{"compound": "InAlN2", "space_group": "P3m1", "method": "DFT-PBE", "remark": "doubtful", "static permittivity": 11.3}
{"compound": "ordered CuIn₀.₅Al₀.₅O₂", "space_group": "C2/m", "system": "ε_[100] = +0.5%, uniaxial", "method": "DFT-PBEsol", "mean electron mass [m_e]": 0.53}